GGA-PBEsol gives K3Ag2AuCl6 in C2/m a D_calc of 2.773 g/cc, a nearest-neighbor distance averaged over all atoms of 2.488 Å, a lattice parameter a of 8.370 Å, a lattice parameter b of 14.35 Å, a cell length c of 7.851 Å and a conventional unit-cell parameter β of 109.4 °.
r²SCAN predicts that TiNbSiC in P6_3mc has a D_calc of 5.636 g/cc, a nearest-neighbor distance averaged over all atoms of 2.277 Å, a lattice parameter a of 3.090 Å, a cell length c of 12.89 Å and an average nearest-neighbor distance at the 12-coordinate Si site of 2.887 Å.
r²SCAN predicts that Pb2Hg2Se3Te in R3m has a D_calc of 6.851 g/cc, a nearest-neighbor distance averaged over all atoms of 2.793 Å, a lattice parameter a of 4.403 Å, a cell length c of 51.10 Å and an average nearest-neighbor distance at the 4-coordinate Pb site of 3.056 Å.
r²SCAN predicts that half-Heusler NbRuSb in F-43m (-1.2% biaxial strain in the (001) plane) has a D_calc of 9.075 g/cc, a nearest-neighbor distance averaged over all atoms of 2.658 Å, a min. Ru–1NN distance of 2.658 Å, a longest Ru bond length in the first coordination shell of 2.658 Å and a perpendicular strain ε_⊥ along the (001) normal of 1.167 %.